r²SCAN gives Pca2₁ HfO₂ with 3.12% Ca on cation sites, compensated by vacancies on 1.56% of O sites ((001) film with εxx = εyy = +1% in the film plane, one Hf₃₁CaO₆₃ SQS supercell, homogeneous reversal, former spacer layers carrying the polarization afterwards and former polar layers acting as spacers) (remark: the same calculation in r2SCAN+rVV10 missed its lab check; real films switch at far lower fields) an intrinsic coercive field for forward switching, from the steepest slope of the energy path of 25.2 MV/cm and an intrinsic coercive field for backward switching, from the steepest slope of the energy path of 18.4 MV/cm.
HSE gives Cs₂Cu₅Se₄ in Cmcm (crystal structure from r2SCAN, cell edges a, c, b in order of increasing length) an areal ballistic conductance for transport normal to the (111) plane of 0.232 ×10¹⁵ S/m².
HISS gives the +2 charge state of the peroxide created when holes self-trap in amorphous 3:1:2 In-Ga-Zn oxide (on atoms within a few Å of an O site at the top of the valence band, originally bonded to Zn at 1.95 Å, Zn at 2.00 Å, In at 2.08 Å, Zn at 2.39 Å) (remark: a learned potential made the glass; not checked against measurements, and a related check on crystals missed; a single hole may be bound too weakly; one site in one model) an effective correlation energy U of -1.76 eV.
ωB97M-V//ωB97X-D3(BJ) gives the gas-phase dissociative electron attachment e⁻ + SeH(NEtMe) → SeH + NEtMe⁻ (remark: not checked against measurements) a 0 K thermochemical limit for the reaction of 1.38 eV.
RPBE on rescaled r2SCAN geometries gives a freestanding 0.21 nm (0001) film of Ru in P6₃/mmc (thickness of 1 atomic plane) (remark: this method missed its lab check on elements' work functions) a workfunction ϕ of 5.02 eV.
ωB97M-V//r2SCAN+rVV10 gives Ta(NtBu)(NEt2)3 adsorbed on bare InP(110) (coverage 0.51 per nm², intact) (remark: the same calculation in r2SCAN+rVV10 missed its lab check) an adsorption energy, negative when adsorption is favourable of -1.82 eV.
RPBE gives Pd diffusion in bulk fcc Au (remark: the same calculation in r2SCAN missed its lab check) a Pd_Au–V_Au pair migration barrier of 0.88 eV.
r²SCAN predicts that an O atom (bonded to 2 In, 1 Ga and 1 Zn; 3.13 Å from the defect) at an O vacancy holding one H (charge -1; as H on metal; the missing O was bonded to 3 In and 1 Ga; nearest metals Ga at 1.6 Å, In at 2.2 Å, In at 2.4 Å, In at 2.5 Å and Ga at 3.4 Å) in amorphous multicomponent oxide with In, Ga and Zn cations in a mole ratio of 2:1:2 (remark: such values missed their lab check; a learned potential made the glass; the structure isn't a minimum in HSE06; it may ionize in a larger cell; metals trap two of the electrons, and in HSE06 such forms are almost never as stable as charge +1) has a nuclear quadrupole coupling constant C_Q of ¹⁷O of -2.70 MHz and an EFG asymmetry parameter η of 0.73.